Zr2ZnSi [Amm2, no. 38], (0 1 0) surface, t_film = 3.8 Å | HSE | calculated energy gap: 0.0 eV
Si3Ge2Sn [I-4m2, no. 119], (1 0 0) surface, 4.0 Å slab, dangling bonds saturated with H | GGA-PBEsol | calculated energy gap: 1.3 eV
HgInTeI [P3m1, no. 156] | RS-DDH | calculated energy gap: 1.5 eV
Sr2AgGa [P4/mmm], (110) surface, 5.4 Å film | AM05 | calculated energy gap: 0.0 eV
GdTe3 [Cmcm, no. 63], sheet, 1-layer | HSE06+D3(BJ) | calculated energy gap: 0.0 eV
Cd2ZnSe3, (110) film, thickness ≈ 8 Å, indexed as {21-30} in the underlying hexagonal cell | HSE12 | calculated energy gap: 3.0 eV
Al6AsN5 [P31m, no. 157] | DFT-LDA | calculated energy gap: 2.9 eV
Rb2NaRhCl6 [P-3m1, no. 164], (11-20) surface, t_film = 10.4 Å | GGA-PBEsol | calculated energy gap: 1.4 eV